DFT results

Crystal & Symmetry & System & Functional & Remark & Result \\
\hline
orthorhombic Hf$_3$Se & #63 & - & HSEsol & - & density of states within about 0.2 eV of the Fermi level 0.394 states/eV per atom \\
Sn2HfSiO8 & C2/m & - & MGGAC & - & computed band gap 3.7 eV \\
InGa4BP6 & P3m1 & - & PET-MAD-S 1.6+D3(BJ) (machine-learned potential) & - & volume 19 Å³ per atom \\
tetragonal Ga$_5$NP$_4$ & #82 & cell parameters taken from Al$_5$NP$_4$ & PBEsol & - & computed smallest direct gap 1.424 eV \\
orthorhombic Sc$_2$Mg & #63 & - & HSE06 & - & lowest optical phonon at the zone centre (negative if imaginary) 72.95 cm⁻¹ \\
rhombohedral ScAgSeTe & #166 & cell parameters taken from YAgSeTe & HSE06 & - & computed smallest direct gap 2.041 eV \\
tetragonal Ti$_2$Co & #139 & P = 8 GPa & PBEsol & - & density of states within about 0.2 eV of the Fermi level 0.842 states/eV per atom; mean Fermi velocity 2.788 10⁵ m/s; spin polarisation near the Fermi level 4.16 %; largest spin moment on one atom 0.165 μB \\
monoclinic MoTiSiGe$_3$ & #5 & -0.75% equibiaxial strain in (010) & r2SCAN+SOC & - & density of states within about 0.2 eV of the Fermi level 0.366 states/eV per atom; energy relative to the unstrained cell 1.657 meV/atom; mean in-plane stress, positive in tension -2.695 GPa \\
rhombohedral AlTe & #166 & +0.75% equibiaxial strain in (0001) & PBEsol+D3 & - & energy relative to the unstrained cell 0.712 meV/atom; mean in-plane stress, positive in tension 0.598 GPa \\
rhombohedral La$_4$Hg$_3$Ga & #166 & - & optB88-vdW & - & computed band gap 0.0 eV \\
ZrTi2Te6 & P-31m & - & HSE06 & doubtful: it includes the strain energy of another functional's geometry & formation energy -0.9 eV per atom \\
cubic Ti$_3$TaO & #221 & - & r2SCAN & - & lowest optical phonon at the zone centre (negative if imaginary) 180.6 cm⁻¹ \\
cubic NbN & #221 & - & HSE06 & - & density of states within about 0.4 eV of the Fermi level 0.592 states/eV per atom \\
hexagonal SrTe & #194 & - & PBEsol & - & volume 37 Å³ per atom \\
hexagonal Au$_3$Si & #194 & - & HSE06 & - & volume 17 Å³ per atom \\
rhombohedral Sr$_2$AlTaO$_6$ & #148 & - & PBEsol & - & volume 12 Å³ per atom \\